| Crystal | Case | Method | Remark | log10(k/s⁻¹) from the adsorbed state at 250 °C |
|---|---|---|---|---|
| hydroxylated monoclinic ZrO2(-111), with 4.5 bridging OH per nm², carrying the product of Ru(dmbd)(CO)3 → Ru(dmbd)(CO)2* + CO | reaction Ru(dmbd)(CO)2* + H2 → RuH(CO)2(dmbd·H)*, 1.33 nm² cell, gas at 10 Pa | transition-state theory on HSE06-D3(BJ)//r2SCAN+rVV10 | not checked against measurements; an unconfirmed saddle; with estimated vibrations | 0.0 |